Calculated properties

When C16H10ZnN4O2 (P-1) is calculated with r2SCAN+D3(BJ), the directionally averaged hole effective mass (harmonic mean) is 2.420 m0.